Computed values

With r2SCAN, we obtain for an O atom (neighbours Ga at 1.86 Å (which has 5 O), Ga at 1.92 Å (5 O), In at 2.24 Å (5 O)) in amorphous oxide of In and Ga in the atomic ratio 3:1 (defect-free, melt-quenched sample 6) (remark: not checked against measurements; a learned potential made the glass) an O 1s binding energy shift in the initial-state approximation, relative to the O mean in the pristine film of -0.15 eV.

With LAK on r2SCAN geometries, we obtain for an O atom (bonded to 2 In, 1 Ga and 1 Zn at 2.02 to 2.16 Å) in a-In–Ga–Zn–O with cation ratio In:Ga:Zn = 2:1:2 (defect-free, melt-quenched sample 6) (remark: such values missed their lab check; a learned potential made the glass; the sign means little, as η is near 1) a nuclear quadrupole coupling constant C_Q of ¹⁷O of -1.98 MHz.

With HSE06 ΔSCF, we obtain for an O atom (bonded to 2 Si at 1.59 to 1.70 Å with an angle of 134°; 1.8 Å from the defect's centre; 2.1 Å into the amorphous SiO2 from the interface at the C face (000-1) of 4H-SiC) at an O vacancy (charge +2; 1.5 Å into the amorphous SiO2 from the interface at the C face (000-1) of 4H-SiC) in a stack of nitrided SiO2 on the polar faces of 4H-SiC (remark: atoms' shifts narrowly missed their lab check; one small model of the interface) a change in the same atom's O 1s binding energy on introducing the defect of 2.18 eV.

With HSE06, we obtain for the N$_\text{i}$–N$_\text{i}$ complex in aluminium nitride (AlN) (charge -1, spin 1/2, about C1 symmetry, nucleus: N with 1 N at 1.33 Å and 3 Al at 1.90 to 2.04 Å, part of the defect and with the most spin) a l = 1 component of the spin population in the atom's PAW sphere of 0.352 electrons.

With HISS, we obtain for a vacancy on the Ga site near the interface of Al$_2$O$_3$ and As-terminated In$_{0.5}$Ga$_{0.5}$As (001) (5.4 Å into the In$_{0.5}$Ga$_{0.5}$As from interface 1, the upper As-terminated (001) face of In$_{0.5}$Ga$_{0.5}$As against Al$_2$O$_3$, site bonded to 4 As) (remark: one site in one model; one charge is only metastable; the defect moves or rebonds away from this site; not converged with the cell's size; the same calculation in HSE06 missed its lab check) a thermodynamic charge transition level ε(+1/0) referenced to the In$_{0.5}$Ga$_{0.5}$As valence band maximum of 1.05 eV.

Calculations on the B$_\text{In}$–H$_\text{i}$ complex in indium(III) phosphide (InP) (charge -1, C3v symmetry, atom: the defect's H, with 1 B as neighbours) with r2SCAN (remark: the defect has a further local mode, which wasn't calculated) yield a largest eigenvalue of the on-site force-constant matrix (all other atoms held fixed) of 19.8 eV/Å², a second-largest eigenvalue of the single-atom Hessian (all other atoms frozen) of 3.61 eV/Å², a smallest eigenvalue of the on-site force-constant matrix with all other atoms held fixed of 3.61 eV/Å² and a harmonic zero-point energy difference (H minus D) of 76 meV.

Calculations on the dissociation step *CH$_2$CHCH → *C$_2$H$_2$ + *CH$_2$ on the (110) facet of CoSi$_2$ terminated by both Co and Si with harmonic transition-state theory on rev-vdW-DF2 (remark: this method missed its lab check on barriers) yield a log10(k$_1$/s⁻¹), forward step, T = 200 °C of 0.6, a log10(k$_1$/s⁻¹), forward step, T = 300 °C of 2.8, a log10(k$_1$/s⁻¹), forward step, T = 400 °C of 4.3 and a log10 of the reverse rate constant in s⁻¹ at 300 °C, per site at unit coverages of 2.2.

Calculations on interstitial W in a-C:H (36 at.% H) (E$_F$ at midgap) with PBEsol on r2SCAN geometries (remark: not checked against measurements; the glass is a bond-switching model; no lower charge was tried; an electronic state is unsure) yield a minimum-energy charge state q of 0.00 e.